First-principles data

HfN3NbTi (#107) | LAK | density of states within about 0.2 eV of the Fermi level 0.309 states/eV per atom